Calculated properties

compound	symmetry	case	functional	remark	result
D022 NbAl3	-	-	PW91	-	electronic DOS in a window of about ±0.2 eV centered on the Fermi energy 0.135 states/eV per atom
TaHf2NbSi4	Pmmm	-	PBE+rVV10L	-	electronic DOS in a window of about ±0.2 eV centered on the Fermi energy 0.445 states/eV per atom
Ba2CaOsO6	Fm-3m	+1% biaxial strain in the (111) plane	DFT (PBE)	not the ground state	electronic DOS in a window of about ±0.2 eV centered on the Fermi energy 0.482 states/eV per atom; spin polarization P close to the Fermi level 77.45 %; largest atomic spin magnetic moment 1.162 μB
RuPd2Co3Si3	Amm2	-	revTPSS	-	electronic DOS in a window of about ±0.2 eV centered on the Fermi energy 0.587 states/eV per atom; spin polarization P close to the Fermi level -28.26 %; largest atomic spin magnetic moment 1.167 μB
TiTaC2	R-3m	uniaxial [0001] strain of -1%	WC	-	electronic DOS in a window of about ±0.2 eV centered on the Fermi energy 0.290 states/eV per atom; Fermi velocity averaged over the Fermi surface 6.780 10⁵ m/s
Fe2CoPdNi4	C2/m	uniaxial [010] strain of +1.5%	LDA (VWN)	-	electronic DOS in a window of about ±0.2 eV centered on the Fermi energy 0.821 states/eV per atom; spin polarization P close to the Fermi level -60.60 %; largest atomic spin magnetic moment 2.865 μB
Hf2Ti3CN4	R3m	+2.25% shear strain between [0001] and [1-100]	revPBE	-	electronic DOS in a window of about ±0.2 eV centered on the Fermi energy 0.354 states/eV per atom
In4GaAsSb4	R-3m	at 0.5 GPa	DFT (PBEsol)	-	electronic DOS in a window of about ±0.2 eV centered on the Fermi energy 0.578 states/eV per atom
Mg6LuSc	P-6m2	under +5.4% shear between [11-20] and [0001]	DFT (PBE)	-	electronic DOS in a window of about ±0.2 eV centered on the Fermi energy 0.853 states/eV per atom
HfSi4C3Ge2	I-4m2	uniaxial [001] strain of -2%	DFT (PBEsol)	-	electronic DOS in a window of about ±0.2 eV centered on the Fermi energy 0.286 states/eV per atom; uniaxial tensile stress (negative in compression) -2.714 GPa
MoSiC2	P3m1	(0001) biaxial strain, ε = +2.4%	r2SCAN meta-GGA	-	electronic DOS in a window of about ±0.2 eV centered on the Fermi energy 0.297 states/eV per atom; Fermi velocity averaged over the Fermi surface 3.410 10⁵ m/s; E(ε) − E(0) 18.70 meV/atom; avg. in-plane stress (+ = tension) 10.22 GPa
hcp Sn	P63/mmc	at 1.5 GPa	DFT (PBE)	-	electronic DOS in a window of about ±0.2 eV centered on the Fermi energy 0.514 states/eV per atom
cubic perovskite SrNbO3	Pm-3m	at 5 GPa	RPBE	-	electronic DOS in a window of about ±0.2 eV centered on the Fermi energy 0.237 states/eV per atom
PbZn2PSb	P4mm	-	DFT (PBE)	doubtful	electronic DOS in a window of about ±0.2 eV centered on the Fermi energy 0.401 states/eV per atom
MnP-type FeP	-	(010) biaxial strain, ε = +2%	DFT (PBEsol)	doubtful	electronic DOS in a window of about ±0.2 eV centered on the Fermi energy 0.203 states/eV per atom
Sr2TiIrS6	I4/m	-	DFT (PBEsol)	-	electronic DOS in a window of about ±0.2 eV centered on the Fermi energy 0.436 states/eV per atom